DFT results

Calculations on Y_La in La₂Pd₄ZnAl₃ intermetallic (space group C222) (1 in 8) with HSE06 (remark: doubtful: it relaxed to a cell whose proportions differ from the given one's by over 8%) yield a substitutional energy of 0.10 eV. Calculations on Zr₆NO₂ (space group Pnnm) with r2SCAN+D3(BJ)-ATM yield an electronic density of states near the Fermi level (within about 0.4 eV) of 0.529 states/eV per atom.